Simulation summary

- monoclinic ZrO2 (space group P21/c), interstitial N, net spin 1 μB at charge +4 and 0 μB at charge +3, in a metastable form at charge +4: DD-r2SCAN (remark: one charge is never the lowest (negative U); the host itself traps this carrier about as well) transition level above valence band (+4/+3) 0.41 eV, transition level below conduction band (+4/+3) 5.60 eV
- Ge (space group Fd-3m), As on Ge's site at the 90° Shockley partial, Burgers vector 1/6⟨112⟩, line along ⟨110⟩, glide plane (111), core structure: glide set, with the single-period reconstruction, one defect per 16.1 Å of line: dielectric-dependent r2SCAN hybrid on r2SCAN geometries (remark: the same calculation in r2SCAN missed its lab check in Si; an electronic state is unsure) binding energy to the dislocation (positive if they attract, Fermi level at mid-gap, charge -1 at the core and +1 in the bulk) 0.47 eV
- Al (aluminium) (space group Fm-3m, no. 225), Al-site Os impurity at the edge dislocation (b = 1/2⟨110⟩), Burgers vector 1/2⟨110⟩, line along ⟨112⟩, glide plane (111), one defect per 9.8 Å of line: PBEsol (remark: the same calculation in r2SCAN missed its lab check) binding energy to the dislocation (positive if they attract) 0.22 eV
- conversion of adsorbed N$_2$O to adsorbed NO plus adsorbed nitrogen on Ru(0001) covered beforehand by 1.3 hfac per nm², 1.59 nm² cell, hfac: hexafluoroacetylacetonate: optB88-vdW//rev-vdW-DF2 (remark: the same calculation in rev-vdW-DF2 missed its lab check on clean surfaces' barriers) activation barrier from the adsorbed reactant 0.08 eV, reverse activation barrier from the separately adsorbed products 2.39 eV, energy of the transition state relative to the gas-phase reactant -1.10 eV
- hydroxylated α-Al$_2$O$_3$(0001) (15.3 bridging OH/nm²), surface O atom (bonded to H and 2 Al, and to V of the adsorbate; donating 2 H bonds to O; level with the adsorbate-free surface's top heavy atom; one of 2 alike) beside the adsorbed product of the step O-H* + VOCl3 → O-VOCl2* + HCl, coverage 0.73 per nm²: r2SCAN+rVV10 (remark: the product may have lower forms) bond length O-H 0.98 Å, shortest bond length O-Al 1.85 Å, longest bond length O-Al 1.95 Å, bond length O-V (to the adsorbate) 2.31 Å, shortest hydrogen-bond length from H to its acceptor (donated to O) 2.05 Å
- a-In-Ga-O (cation ratio In:Ga = 1:1), In atom (bonded to 6 O; 2.29 Å from the defect) at an O vacancy holding one H (charge -1; as H on metal; the missing O was bonded to 1 In and 2 Ga; nearest metals Ga at 2.0 Å, Ga at 2.2 Å, In at 2.3 Å, In at 2.8 Å and In at 3.5 Å): HSE06 on r2SCAN geometries (remark: such values missed their lab check, which had only other elements; a learned potential made the glass; metals trap two of the electrons, and in HSE06 such forms are almost never as stable as charge +1; includes a lasting rearrangement of the glass) quadrupole coupling C_Q of ¹¹⁵In -238 MHz
- precursor complex in the gas-phase ligand metathesis of Mo(CH$_3$)F$_5$ with Al(CH$_3$)$_3$ giving Mo(CH$_3$)$_2$F$_4$ and Al(CH$_3$)$_2$F, singlet: ωB97M-V//ωB97X-D3(BJ) (remark: not checked against measurements) enthalpy at 298 K relative to the separated reactants -38.7 kJ/mol
- low-density amorphous InGaZnO$_4$ (5.24 g/cm³), In atom (with a share of the trapped electrons; neighbours O at 2.16, 2.29, 2.30 and 2.50 Å; nearest metal In at 2.84 Å; 1.77 Å from the defect) at an O vacancy holding one H (charge -1; as H on metal; the missing O was bonded to 2 In and 1 Zn; nearest metals In at 1.5 Å, In at 1.8 Å, Zn at 2.1 Å, Ga at 3.3 Å and Zn at 3.5 Å): HSE06 on r2SCAN geometries (remark: such values missed their lab check, which had only other elements; a learned potential made the glass; it may ionize in a larger cell; metals trap two of the electrons, and in HSE06 such forms are almost never as stable as charge +1) quadrupole coupling C_Q of ¹¹⁵In -396 MHz, field-gradient asymmetry η 0.69
- YAG (yttrium aluminum garnet) (space group Ia-3d, no. 230), lead-for-aluminum substitution, on the 16a site with 6 O neighbours at a mean 1.92 Å, with the pure elements as reservoirs: HSE06 (remark: not checked against measurements) formation energy with Fermi level in mid gap 7.49 eV, most stable charge with Fermi level in mid gap 1 e, formation energy with Fermi level at valence band top (charge +1) 4.35 eV, formation energy with Fermi level at valence band top (charge -1) 11.90 eV
- amorphous SiO$_2$ surface with 4.1 fluorine atoms per square nanometer, etch step (*O)2SiF2 + CF4(g) → (*O)SiF3 + *OCF3 (CF4 breaking the Si-O back bond; once the site has reacted with 1 HF), at the Si that starts bonded to F at 1.56, F at 1.57, O at 1.60 and O at 1.60 Å, whose 1.60 Å bond breaks, 1.45 nm² cell: transition-state theory on HSE06-D3(BJ)//r2SCAN+rVV10 with a ωB97M-V cluster correction (remark: r2SCAN+rVV10 missed its lab check on barriers; one patch of a glass that a learned potential made; one site of one small amorphous model; the surface is metastable, as it has a lower form) log10 of the rate of crossing the barrier in s⁻¹ (from the gas at 1 Torr, per free site, 25 °C) -51.9, log10 of the rate of crossing the barrier in s⁻¹ (from the gas at 1 Torr, per free site, 250 °C) -28.8, log10 of the rate of crossing the barrier in s⁻¹ (from the gas at 1 Torr, per free site, 600 °C) -16.4, log10 of the rate constant of crossing the barrier in s⁻¹ (from the adsorbed state, 25 °C) -44.1, log10 of the rate constant of crossing the barrier in s⁻¹ (from the adsorbed state, 250 °C) -20.1
- the reaction cyclo[CH(O)CHCHCHCHCH]* + O* → cyclo[CCHCHCH(O)CHCH]* + OH* on Ir(100): harmonic transition-state theory on RPBE//rev-vdW-DF2 (remark: the barrier may be too low, as DFT didn't follow the whole path) log10 of the backward rate constant in s⁻¹ (300 °C, per site at unit coverages) 2.5
- otherwise H-covered Si(110), band of the Si-H stretch of SiH bonded to Ge and two Si (one mode per cell) beside the reacting site before the step B2H6(g) → BH3* + BH3(g) (at two bonded surface atoms (bare Ge and bare Ge)), 1.3 nm² cell: rev-vdW-DF2 mean length of the stretching bonds 1.511 Å
- pristine Cu(100), C atom (in C6H16NSi; bonded to H, N and 2 C; one of 2 alike) of reacted SiH3(NiPr2) (split into C6H16NSi (on Cu) and H (on Cu)), coverage 0.99 per nm²: r2SCAN on r2SCAN+rVV10 geometries (remark: other products may be lower; the hole is probably overscreened in this small cell) Bader charge of C (with the core hole, counting its charge) -0.71 e, adsorbate's gain of Bader electrons with the core hole (which overstates the charge transfer) 0.47
- gaseous PMe2(NCO), name: (isocyanato)dimethylphosphine: binary-encounter-Bethe (BEB) theory on Hartree-Fock orbitals with an ωB97M-V threshold (remark: this method missed its lab check) peak total electron-impact ionization cross section 12.8 Å²
- the gas-phase protolysis SiH2I2 + H2O2 → SiHI2OOH + H2: ωB97M-V//ωB97X-D3(BJ) Eckart tunneling factor at the highest transition state (100 °C) 4.4, Eckart tunneling factor at the highest transition state (200 °C) 2.3, Eckart tunneling factor at the highest transition state (300 °C) 1.7, Eckart tunneling factor at the highest transition state (400 °C) 1.5
- reaction Hf(N(CH3)2)2(NH3)(Cp)* → Hf(N(CH3)2)(NH3)(Cp)* + N(CH3)2* on Hf/N-terminated HfN(100): r2SCAN+rVV10//rev-vdW-DF2 (remark: the same calculation in rev-vdW-DF2 missed its lab check; the barrier may be too low, as DFT didn't follow the whole path) activation barrier from the adsorbed reactant 0.89 eV
- β-Si$_3$N$_4$(0001) surface with 6.0 NH$_2$/nm² and 6.0 NH/nm², reaction N-H* + N-Si(NH2)3* → (N)2Si(NH2)2* + NH3 (condensation; following N-H* + SiCl4 → N-SiCl3* + HCl and then N-SiCl3* + NH3 → N-SiCl2(NH2)* + HCl and then N-SiCl2(NH2)* + NH3 → N-SiCl(NH2)2* + HCl and then N-SiCl(NH2)2* + NH3 → N-Si(NH2)3* + HCl; the grafted Si is bonded to one NH of the surface), 1.50 nm² cell: RPBE//r2SCAN+rVV10 (remark: not checked against measurements; the by-product is still bonded) reaction energy (to the adsorbed products, before desorption) 2.24 eV
- [Fe(C$_6$H$_4$O$_2$)$_2$]²⁻ dissolved in water, square planar, quintet, ligand bound by 4 phenolic O; ligand, in any protonation state: catecholate: B3LYP-D4/C-PCM with no outer waters highest harmonic wavenumber 3182 cm-1
- 4H-carborundum, copper-for-silicon substitution, 4H polytype, charge -3, on the Si site with 4 C at 1.89 to 1.90 Å, atom: Si with 4 C at 1.80 to 1.91 Å, 3.0 Å from the defect: r2SCAN Bader charge of Si (ground state) 2.77 e, change in the Bader charge of Si (from the perfect crystal) 0.01 e
- Nb((CH$_3$)$_3$CN)(N(CH$_3$)$_2$)3 + N$_2$H$_4$ → Nb((CH$_3$)$_3$CNH)(N(CH$_3$)$_2$)3(NH$_2$NH) (addition, gas phase): transition-state theory with Eckart tunneling on PW6B95-D3(BJ)//ωB97X-D3(BJ) (remark: not checked against measurements; may be far slower at low pressure) log10 of the rate constant in cm³ molecule⁻¹ s⁻¹ (100 °C, high-pressure limit) -25.2, log10 of the rate constant in cm³ molecule⁻¹ s⁻¹ (200 °C, high-pressure limit) -23.1, log10 of the rate constant in cm³ molecule⁻¹ s⁻¹ (300 °C, high-pressure limit) -21.6, log10 of the rate constant in cm³ molecule⁻¹ s⁻¹ (400 °C, high-pressure limit) -20.6
- monoclinic hafnium dioxide, tantalum-lutetium pair (Ta$_{Hf}$–Lu$_{Hf}$), charge -1, spin 1/2, about C1 symmetry, nucleus: O with 1 Hf at 2.00 Å, 1 Ta at 2.02 Å and 1 Lu at 2.25 Å, 2.02 Å from the atom with the most spin: PBEsol on HSE06 geometries isotropic ¹⁷O hyperfine coupling a 4.88 MHz, axial ¹⁷O hyperfine coupling b (A∥ = a + 2b) -2.95 MHz, quadrupole coupling eQVzz/h of ¹⁷O -1.54 MHz, net spin on the atom (in its Voronoi cell) 0.038 electrons
- In$_2$O$_3$ in the amorphous phase, In atom (bonded to 5 O; 3.52 Å from the defect) at an O vacancy holding one H (charge +1; as H on metal; the missing O was bonded to 4 In; nearest metals In at 2.3 Å, In at 2.4 Å, In at 2.5 Å, In at 2.5 Å and In at 3.0 Å): r2SCAN (remark: such values missed their lab check, which had only other elements; a learned potential made the glass) quadrupole coupling C_Q of ¹¹⁵In 171 MHz, field-gradient asymmetry η 0.75
- zircon-type hafnium orthosilicate, yttrium-nitrogen pair (Y$_{Hf}$–N$_{O}$), charge 0, spin 1, about Cs symmetry, nucleus: O with 1 Si at 1.60 Å and 2 Hf at 2.12 to 2.27 Å, 2.7 Å from the atom with the most spin, mean of 2 alike: HSE06 (remark: the sign means little, as η is near 1) quadrupole coupling eQVzz/h of ¹⁷O -2.52 MHz, field-gradient asymmetry η 0.98
- Ti substituting for W at the coincidence interface of tetragonal WSi2(110) with Si-terminated 3C-SiC(111), one solute atom per 0.71 nm², matched at 4:9 surface cells, rotated by 0.2°, SiC strained by -1.7% and -2.5%: RPBE (remark: the same calculation in r2SCAN missed its lab check; an idealized interface, with no sites tried inside the SiC) Rice-Wang change in the work of separation per solute atom (negative if embrittling) (solute on the WSi2 fracture surface) -0.29 eV